Calculated properties

Compound	Space group	Theory	Magnetic moment per atom [Bohr magnetons per atom]
V3AsP	P4/m	PBE	0.1